SiHF2* → SiF2* + H* on the Si-terminated tetragonal MoSi2(112) surface was studied in r2SCAN+rVV10//rev-vdW-DF2 (remark: not checked against measurements), where its ΔrE for separately adsorbed species equals -0.29 eV.

Within HSE06-D3(BJ)//r2SCAN+rVV10, the ligand transfer F* + SnCl4 → Cl* + SnFCl3, which hands Cl to a top Al atom (originally bonded to 5 F) on five-coordinate site of α-AlF3(01-12) (1.92 nm² surface cell) (remark: not checked against measurements; the ligand ends on another atom) is found to have an energy of reaction between the separated reactants and the separated products of 0.68 eV.

Within rev-vdW-DF2//r2SCAN+rVV10, the reaction O-[C4H12NSi]* + MoCl5 → O-MoCl4* + [C4H12NSi]Cl at a full inhibitor layer of bis(dimethylamino)dimethylsilane (bound by SiMe2(NMe2)2 + H* → SiC4H12N* + C2H7N; 1.8 per nm²) on amorphous Al2O3 with 7.2 OH/nm² (1.11 nm² supercell) (remark: not checked against measurements; one patch of a glass that a learned potential made; other bonds change too; the slab has a lower form) is found to have an adsorbed-product state energy with respect to the isolated reactants of -1.07 eV and an E(separated products) − E(separated reactants) of -0.74 eV.

the surface reaction Ru(cyclo[CCHCHCHCHCH])(ads) → Ru(ads) + cyclo[CCHCHCHCHCH](ads) on RuAl(100) (Al termination) was studied in r2SCAN+rVV10//rev-vdW-DF2 (remark: this method puts whole depositions too far uphill), where its ΔrE for separately adsorbed species equals 1.09 eV.